Calculated properties

Within r2SCAN, ZrSi5N8 [#82] is found to have a calculated smallest valence-to-conduction band gap at the same k-point of 3.934 eV.
GaAlAsSb [#25] was studied in HSE06@PBE, where its calculated smallest valence-to-conduction band gap at the same k-point equals 0.794 eV.
CdZn3S2Te2 [#115] (+0.8% biaxial strain in the (001) plane) was studied in HSE06@PBE, where its calculated smallest valence-to-conduction band gap at the same k-point equals 1.603 eV.
Within GW (G₀W₀@PBEsol), tetragonal yttrium oxide chloride [#129] is found to have a calculated smallest valence-to-conduction band gap at the same k-point of 6.859 eV.
Within PBE0, lead zirconate titanate 50/50 (Pb2ZrTiO6) [#225] (remark: doubtful: the step to a band edge, which was taken from another method's bands, may not hold here) is found to have a calculated smallest valence-to-conduction band gap at the same k-point of 4.658 eV.
Within SCAN, Ba2ZrTiO6 [Fm-3m] is found to have a calculated smallest valence-to-conduction band gap at the same k-point of 2.758 eV.
Within GW (G₀W₀@PBE), tausonite (strontium titanium trioxide) (at 4 GPa) is found to have a calculated smallest valence-to-conduction band gap at the same k-point of 3.723 eV. Experimentally, SrTiO3 (cubic perovskite, Pm-3m) at ambient pressure has a smallest direct gap of 3.75 eV.
Within HSE06, CuCo4AlSe8 [F-43m] is found to have a calculated smallest valence-to-conduction band gap at the same k-point of 1.701 eV.